Calculations on the SrTiO3 (110) (Pm-3m)/AgInO2 (01-12) (R-3m) interface with r2SCAN+rVV10 yield a work per unit area to separate the interface into two free surfaces of 1.23 J m⁻², a shortest distance across the interface of 1.85 Å and an interface dipole potential of 0.00 eV.
Calculations on a GaN channel with an a-Zr0.6Nd0.4O1.8 dielectric with dielectric-dependent PBE0 (remark: a learned potential made the glass; 4f levels left out) yield a calculated insulator bandgap E_g of 5.574 eV.
Calculations on CuPd (110)/Ca-terminated CaSnO3 (010) (orthorhombic perovskite structure) with r2SCAN+rVV10 with HSE06 band edges yield an n-type barrier height of 1.10 eV.
With HSE06 with spin–orbit coupling, we obtain for the Ga0.875Al0.125As/Al0.75In0.25P heterojunction on GaP0.75Sb0.25(001) an electron barrier from the first layer into the second layer of -0.199 eV, a hole barrier from the first layer into the second layer of 0.850 eV, a calculated band gap E_g of the first layer of 1.485 eV and a calculated band gap E_g of the second layer of 2.137 eV.
With DFT-r2SCAN, we obtain for As in place of Si at the interface of SiO2 on Si(001), graded model (1.69×10¹⁴ per cm²) (remark: a nearly equal site gives another shift; includes band bending; an idealized interface; this method failed its lab check) a dopant-induced potential step at the SiO2/Si interface (positive when SiO2 bands rise relative to Si) of -0.73 eV.
With r2SCAN+rVV10 with HSE06 band edges, we obtain for a WS2/SnSe2 heterobilayer (remark: this method failed a lab check: barrier for holes) a hole barrier from the bottom layer into the top layer of -0.640 eV.
Calculations on the Hg0.125Mg0.875S0.9375Te0.0625/ZnTe heterojunction on InP(110) with HSE06 with spin–orbit coupling yield an electron barrier from the first layer into the second layer of 0.976 eV, a hole barrier from the first layer into the second layer of -1.655 eV, a calculated band gap E_g of the first layer of 2.652 eV and a calculated band gap E_g of the second layer of 1.972 eV.
Calculations on P63/mmc Hf(0001) on P-3m1 Ba3MgNb2O9(0001) with r2SCAN+rVV10 (remark: this method failed a lab check: work of separation) yield a work per unit area to separate the interface into two free surfaces of 1.31 J m⁻².
With r2SCAN+rVV10, we obtain for the Y2GeO5 (10-1) (C2/c)/MgO (100) (Fm-3m) interface a work per unit area to separate the interface into two free surfaces of 0.93 J m⁻², a shortest distance across the interface of 2.07 Å and an interface dipole potential of 0.56 eV.
With r2SCAN with HSE06 band edges, we obtain for Ni2Si on Si(110), with segregated Sc (remark: this method failed its lab check) an n-type barrier height of 0.41 eV and a p-type barrier height of 0.71 eV.
With DFT-HSE06, we obtain for Se in place of Si at the interface of NiSi(010) on Si(001) (1.69×10¹⁴ per cm²) (remark: a lone dopant may differ; an idealized interface; the same calculation in r2SCAN failed its lab check) an energy of the substitutional solute deep inside the Si region, relative to the primary interface site of 1.38 eV, an energy at the substitutional site in the third Si atomic layer relative to the main interface site of 0.54 eV, a ΔE (substituting for Si in Si atomic layer 2, relative to the main interface site) of 0.00 eV and an energy for Si-site substitution in the NiSi interior with respect to the main interfacial site of 1.26 eV.
With r2SCAN with HSE06 band edges, we obtain for OsB2/Ge (100) (remark: this method failed its lab check) an n-type barrier height of 0.56 eV and a p-type barrier height of 0.10 eV.
Calculations on BaSi/6H-SiC (0001) with DFT-r2SCAN yield an energy per unit interface area of 1.84 J m⁻².
Calculations on a TiNBr/MoSe2 heterobilayer with r2SCAN+rVV10 with HSE06 band edges (remark: unreliable, as it has next to no gap) yield an electron barrier from the bottom layer into the top layer of -1.531 eV.
Calculations on the Cd0.75Zn0.25S/Ge heterojunction on Ge(110) with HSE06 with spin–orbit coupling yield a hole barrier from the first layer into the second layer of -1.897 eV, a calculated band gap E_g of the first layer of 2.289 eV and a calculated band gap E_g of the second layer of 0.716 eV.
With r2SCAN+rVV10, we obtain for the Au (111) (Fm-3m)/Y2BiO2 (103) (I4/mmm) interface a work per unit area to separate the interface into two free surfaces of 1.45 J m⁻², a shortest distance across the interface of 2.53 Å and a contact potential of 1.51 eV.
With r2SCAN+rVV10 with HSE06 band edges, we obtain for RbCaF3 (110) (Pm-3m)/Cu2O (110) (Pn-3m) a hole barrier from the film into the substrate of -4.67 eV and an electron barrier from the substrate into the film of 2.10 eV.
Calculations on Pt (001)/In2O3 (110) (bixbyite structure) with r2SCAN+rVV10 (remark: this method failed a lab check: a work of adhesion's change between two substrates) yield a reversible work per unit area to separate the interface into two free surfaces of 1.81 J m⁻², a work of adhesion W_ad (at most 2γ_metal) of 1.81 J m⁻² and a contact angle θ of 106 °.
With DFT-r2SCAN, we obtain for N substituting for Si at the PtSi(110)/Si(111) interface (areal density 1.3 × 10¹⁴ cm⁻²) (remark: another sort of site lies lower; an idealized interface; this method failed its lab check) an energy on the Si site in the first atomic layer of PtSi relative to the main interface site of 0.00 eV, a dopant energy on the Pt lattice site in the second PtSi atomic layer from the interface, relative to the primary interface site of -1.02 eV, an energy for Si-site substitution in the PtSi interior with respect to the main interfacial site of 3.35 eV and an energy for Pt-site substitution in the PtSi interior with respect to the main interfacial site of 0.09 eV.
Calculations on Cu(001) on TiSi-ended Ti5Si3(10−11) (Mn5Si3 structure) with r2SCAN+rVV10 yield a reversible work per unit area to separate the interface into two free surfaces of 3.29 J m⁻², a work of adhesion W_ad (at most 2γ_metal) of 3.29 J m⁻², a contact angle θ of 51 ° and an interfacial distance of 0.90 Å.
With DFT-r2SCAN, we obtain for Au3Zn/β-Ga2O3 (-201) an energy per unit interface area of 0.92 J m⁻².
With r2SCAN+rVV10, we obtain for Ga (010)/VB (111) (CrB structure) a reversible work per unit area to separate the interface into two free surfaces of 2.75 J m⁻², a work of adhesion W_ad (at most 2γ_metal) of 2.64 J m⁻², a contact angle θ of 0 ° and an interfacial distance of 1.68 Å.
With r2SCAN+rVV10 with HSE06 band edges, we obtain for Pmc21 AlInN2(110) [wurtzite (10-10)] on R-3m RbErS2(0001) (remark: 4f levels left out) a hole barrier from the film into the substrate of -2.00 eV and an electron barrier from the substrate into the film of -2.65 eV.
Calculations on the LaPd3 (110) (Pm-3m)/MnTiO3 (10-14) (R-3) interface with r2SCAN+rVV10 yield a shortest distance across the interface of 2.18 Å and an interface dipole potential of -0.47 eV.
Calculations on LiB3O5 (100) (Pna21)/Na2S5 (011) (Pnma) with r2SCAN+rVV10 with HSE06 band edges yield a hole barrier from the film into the substrate of -4.45 eV and an electron barrier from the substrate into the film of 1.19 eV.
Calculations on amorphous SiO2/largely crystalline HfO2 with an oxide layer of 75% Ge and 25% Be with DFT-r2SCAN (remark: a learned potential made the glass) yield a threshold voltage shift ΔV_th of -0.013 V, a change in thickness on adding the layer of 2.292 Å and a formation energy E_f per cation (crystalline oxide reference) of 0.428 eV.
With DFT-r2SCAN, we obtain for In substituting for Si at the TiSi(001)/Si(111) interface (areal density 1.95 × 10¹⁴ cm⁻²) (remark: a nearly equal site gives another shift; the contact is strongly strained; an idealized interface; this method failed its lab check) an energy of the substitutional solute deep inside the Si region, relative to the primary interface site of 0.88 eV, an energy at the substitutional site in the sixth Si atomic layer relative to the main interface site of 0.83 eV, an energy at the substitutional site in the third Si atomic layer relative to the main interface site of 0.53 eV, a ΔE (substituting for Si in Si atomic layer 2, relative to the main interface site) of 0.00 eV, an E(Si site, 1st atomic layer of Si) − E(main interface site) of 0.10 eV and a dopant energy on the Si lattice site in the second TiSi atomic layer from the interface, relative to the primary interface site of 0.21 eV.
With r2SCAN+rVV10, we obtain for the AlNbO4 (001) (C2/m)/PbTiO3 (100) (P4mm) interface a work per unit area to separate the interface into two free surfaces of 2.07 J m⁻², a shortest distance across the interface of 1.92 Å and an interface dipole potential of 0.89 eV.
Calculations on α-FeSi2/6H-SiC (0001) with DFT-r2SCAN yield an energy per unit interface area of 1.36 J m⁻².
Calculations on AlInP2 (100) (P-4m2) [zincblende (110)]/CuInSe2 (110) (I-42d) with DFT-HSE06 (remark: not checked against measurements) yield a hole barrier from the film into the substrate of -0.37 eV and an electron barrier from the substrate into the film of 1.07 eV.
Calculations on interstitial Li at the GaAs/Ge(001) interface (areal density 1.55 × 10¹⁴ cm⁻²) with DFT-r2SCAN yield a segregation energy from bulk Ge of -0.11 eV, a segregation energy E_seg from the GaAs interior of -0.26 eV and a partition energy ΔE_part (GaAs − Ge) of 0.15 eV.
With dielectric-dependent PBE0, we obtain for an InP channel with an a-Sc0.5Tb0.5O1.09N0.27 dielectric (remark: a learned potential made the glass; this method failed its lab check; 4f levels left out) a calculated insulator bandgap E_g of 4.072 eV.